Computed values

Task: estimate the DFT (r2SCAN) result for Gd2W2O9 in P21/c, #14 (evaluated at temperature T = 300 K).
Answer: median mean free path of heat carriers 21 nm, median speed of heat-carrying phonons 2.3 km s⁻¹ and median phonon scattering time for heat-carrying modes 9.0 ps

Q: What does DFT (r2SCAN) give for Mg2CdZnO4 in I-42m?
A: The NLO coefficient d_powder is 4.63 pm/V, the largest nonlinear optical coefficient d with fundamental and second harmonic polarised in the same direction is 6.33 pm/V and the nonlinear optical Miller delta δM is 0.239 pm/V.